First-principles data

Ti$_{2}$I$_{5}$Br (space group Amm2) (+2% biaxial strain parallel to (001)) was studied in rev-vdW-DF2, where its energy relative to the unstrained cell equals 2.391 meV/atom and its mean in-plane stress, positive in tension equals 0.711 GPa.
CuUCsSe$_{3}$ (space group Cmcm) ((100) biaxial strain, ε$_{∥}$ = +1.5%, ε$_{⊥}$ = 0) was studied in SevenNet-l3i5 (machine-learned potential), where its energy relative to the unstrained cell equals 2.464 meV/atom and its mean in-plane stress, positive in tension equals 0.842 GPa.
Within SevenNet-0 (machine-learned potential), InSc$_{3}$O (space group Pm$\bar{3}$m) (+1.5% uniaxial deformation along [111], cell otherwise fixed) is found to have an energy relative to the unstrained cell of 1.405 meV/atom and a uniaxial stress, positive in tension of 1.837 GPa.
Within PBEsol, Zr$_{5}$Sb$_{4}$ (space group P6$_{3}$/mcm) (-3% biaxial strain parallel to (11$\bar{2}$0)) (remark: doubtful) is found to have an energy relative to the unstrained cell of 26.62 meV/atom.
AgNi$_{2}$Sc$_{3}$ (space group P4/mmm) (-2.4% biaxial strain parallel to (100)) was studied in PBEsol (remark: doubtful), where its energy relative to the unstrained cell equals 8.316 meV/atom.
tetragonal Ce$_2$PdIn$_8$ (space group P4/mmm) (uniaxially strained by -3% along [100]) was studied in PET-OMat-S (machine-learned potential), where its energy relative to the unstrained cell equals 5.962 meV/atom and its uniaxial stress, positive in tension equals -2.547 GPa.
Al$_{3}$Ga$_{2}$Sc$_{3}$P$_{8}$ (space group Cmm2) (+0.8% biaxial strain parallel to (001)) was studied in PET-MAD-S 1.6 (machine-learned potential), where its energy relative to the unstrained cell equals 0.789 meV/atom and its mean in-plane stress, positive in tension equals 0.709 GPa.
CuAg$_{7}$ (space group R$\bar{3}$m) (-1% biaxial strain parallel to (0001)) was studied in MEAM (force field), where its energy relative to the unstrained cell equals 2.058 meV/atom and its mean in-plane stress, positive in tension equals -2.074 GPa.